Crystal  Space group  Method  Result
CuSe5Ta2  Cmcm  r²SCAN+rVV10  unscreened Drude ħω_p 2.67 eV; minimum unscreened plasma energy over polarizations 0.46 eV; lowest bulk plasmon energy 19.93 eV; total solar absorptance of an opaque surface 62 %; T_lum (film thickness 10 nm) 42 %; hyperbolic bandwidth 0.75 eV
NiPd2Zn5  I4/mmm  DFT (r2SCAN)  unscreened Drude ħω_p 7.14 eV; minimum unscreened plasma energy over polarizations 6.64 eV; lowest bulk plasmon energy 12.57 eV; −Re(ε)/Im(ε) at a wavelength of 633 nm 0.53; total solar absorptance of an opaque surface 29 %; T_lum (film thickness 10 nm) 33 %
ordered Ta0.25Nb0.75W  Pmmm  DFT (r2SCAN)  unscreened Drude ħω_p 7.79 eV; minimum unscreened plasma energy over polarizations 7.34 eV; lowest bulk plasmon energy 14.62 eV; −Re(ε)/Im(ε) at a wavelength of 633 nm 0.25; total solar absorptance of an opaque surface 34 %; T_lum (film thickness 10 nm) 24 %
Mg2NbPd9  P4/mmm  DFT (r2SCAN)  unscreened Drude ħω_p 3.97 eV; minimum unscreened plasma energy over polarizations 2.88 eV; lowest bulk plasmon energy 8.31 eV; −Re(ε)/Im(ε) at a wavelength of 633 nm 0.18; total solar absorptance of an opaque surface 38 %; T_lum (film thickness 10 nm) 16 %
Ag2InSr2  C2/c  DFT (r2SCAN)  unscreened Drude ħω_p 2.94 eV; minimum unscreened plasma energy over polarizations 2.62 eV; lowest bulk plasmon energy 8.70 eV; −Re(ε)/Im(ε) at a wavelength of 633 nm 0.81; total solar absorptance of an opaque surface 34 %; T_lum (film thickness 10 nm) 37 %
La2RhPt4Sn3  P-4m2  DFT (r2SCAN)  unscreened Drude ħω_p 3.13 eV; minimum unscreened plasma energy over polarizations 2.20 eV; lowest bulk plasmon energy 13.37 eV; −Re(ε)/Im(ε) at a wavelength of 633 nm 0.03; total solar absorptance of an opaque surface 44 %; T_lum (film thickness 10 nm) 30 %
In2Y3Zn9  Immm  DFT (r2SCAN)  unscreened Drude ħω_p 4.13 eV; minimum unscreened plasma energy over polarizations 3.26 eV; lowest bulk plasmon energy 13.05 eV; −Re(ε)/Im(ε) at a wavelength of 633 nm 0.32; total solar absorptance of an opaque surface 37 %; T_lum (film thickness 10 nm) 24 %
La2Pd3RhSb4  P-4m2  DFT (r2SCAN)  unscreened Drude ħω_p 3.66 eV; minimum unscreened plasma energy over polarizations 2.82 eV; lowest bulk plasmon energy 14.16 eV; total solar absorptance of an opaque surface 45 %; T_lum (film thickness 10 nm) 31 %; hyperbolic bandwidth 0.00 eV